DFT results

MgHfSn2 (space group R-3m), (10-10) surface, 3.8 Å film by DFT (r2SCAN) → surface formation energy 0.89 J m-2